Computed values

1. SrPdGa₄ (Cmcm): r²SCAN hyperbolic bandwidth 0.00 eV, average interband contribution to Im(ε) in the 800–2500 nm range 54